F/Ge3/Br under 1.5% compressive strain with a hole density of 8×10¹² cm⁻² by our DFT code (LDA, rigid bands) -> Stark shift of the band gap -29 meV
H/Si5/H film (ε = +2.1%, ps = 2.5×10¹³ cm⁻²) by VASP (PBE, rigid bands) -> Stark shift of the band gap -53 meV
Br|Si2|H at +0.7% strain with 25×10¹² electrons per cm² by Quantum ESPRESSO (PBE, charged gate) -> Stark shift of the band gap 30 meV
H|Si4|CH3 at +1% strain with 17×10¹² electrons per cm² by our DFT code (LDA, rigid bands) -> Stark shift of the band gap -41 meV, voltage on the gate 1.79 V, capacitive equivalent oxide thickness (CET) 1.76 nm
thin H–Ge1Si2–H layer carrying 2.2×10¹³ excess electrons per square centimeter under 2.5% compression by VASP (PBE, rigid bands) -> Stark shift of the band gap 89 meV, voltage on the gate 2.77 V, capacitive equivalent oxide thickness (CET) 1.67 nm
H|Si2Ge1|CH3 at −2% strain with 5×10¹² holes per cm² by VASP (PBE, rigid bands) -> Stark shift of the band gap -100 meV, capacitive equivalent oxide thickness (CET) 1.85 nm
H|Ge2Si1|H at −0.48% strain with 6×10¹² electrons per cm² by r2SCAN meta-GGA -> Stark shift of the band gap 38 meV, capacitive equivalent oxide thickness (CET) 1.84 nm
CN/Si1Ge1/CN slab at +2% strain and a sheet electron density of 2.0×10¹³ cm⁻² by our DFT code (LDA, charged gate) -> Stark shift of the band gap -26 meV
H|Si3|Br at −2% strain with 19.5×10¹² electrons per cm² by VASP (PBE, rigid bands) -> Stark shift of the band gap -57 meV
Cl|Ge2Si3|H at +1% strain with 8×10¹² holes per cm² by VASP (PBE, rigid bands) -> Stark shift of the band gap 162 meV
H|Ge1Si1|Cl at +1% strain with 16.5×10¹² holes per cm² by VASP (PBE, rigid bands) -> Stark shift of the band gap 11 meV
H|Si2|H with 16.3×10¹² electrons per cm² by r2SCAN meta-GGA -> Stark shift of the band gap -6 meV, voltage on the gate 2.40 V, capacitive equivalent oxide thickness (CET) 1.66 nm
H|Si6|H at +1.5% strain with 8×10¹² holes per cm² by our DFT code (LDA, charged gate) -> Stark shift of the band gap -77 meV
CN|Si2Ge1|CN at +2% strain with 20×10¹² electrons per cm² by our DFT code (LDA, charged gate) -> Stark shift of the band gap -89 meV
CN|Ge1Si1Ge2Si1|CN at −3% strain with 8.3×10¹² electrons per cm² by r2SCAN meta-GGA -> Stark shift of the band gap -62 meV, voltage on the gate -2.85 V, capacitive equivalent oxide thickness (CET) 1.82 nm
Cl|Si3|CN at −1% strain with 6×10¹² electrons per cm² by our DFT code (LDA, charged gate) -> Stark shift of the band gap 3 meV
Br|Ge4|Br at −2% strain with 20×10¹² electrons per cm² by VASP (PBE, rigid bands) -> Stark shift of the band gap -20 meV
Br/Si2/Br film stretched by 2% and carrying 2.5E13 electrons/cm² by our DFT code (LDA, rigid bands) -> Stark shift of the band gap -8 meV, voltage on the gate 1.47 V, capacitive equivalent oxide thickness (CET) 1.40 nm
H|Si1Ge2Si1|CH3 with 16.5×10¹² holes per cm² by VASP (PBE, rigid bands) -> Stark shift of the band gap 6 meV
CCH|Ge1Si1|H at +0.5% strain with 11×10¹² electrons per cm² by r2SCAN meta-GGA -> Stark shift of the band gap 46 meV
H|Si2|Cl at +1% strain with 16×10¹² holes per cm² by r2SCAN meta-GGA -> Stark shift of the band gap -31 meV, voltage on the gate -1.64 V, capacitive equivalent oxide thickness (CET) 1.73 nm
CH3|Ge3Si1|Cl with 10×10¹² holes per cm² by our DFT code (LDA, charged gate) -> Stark shift of the band gap 12 meV, voltage on the gate 0.0716 V
CN|Si5|CH3 at −1% strain with 22×10¹² electrons per cm² by our DFT code (LDA, rigid bands) -> Stark shift of the band gap -63 meV
Cl–Si1Ge2Si2–NC film strained by +1% and hole-doped to 24.5×10¹² cm⁻² by our DFT code (LDA, rigid bands) -> Stark shift of the band gap 67 meV